crystal; symmetry; method; result
VFe4Ir; F-43m; r2SCAN meta-GGA; "Fe–Fe nearest-neighbor distance 2.37 angstrom; shortest Fe–Ir bond length 2.78 angstrom; shortest V–Fe bond length 2.78 angstrom"
Ti₂ScSe₄; C2/m, #12; r2SCAN meta-GGA; "shortest Ti–Se bond length 2.56 angstrom; shortest Sc–Se bond length 2.69 angstrom"